Compound  Method  Resistance-area product [fΩ m²]
Cu Σ5(210) STGB  LDA (SIESTA, unrelaxed, basis: double-ζ polarised, transmission mesh ang: 130)  0.1463
Σ7(123) grain boundary in Cu with S at interstitial sites 1 and 2  LDA (SIESTA, on a learned potential's structure, single-ζ)  1.208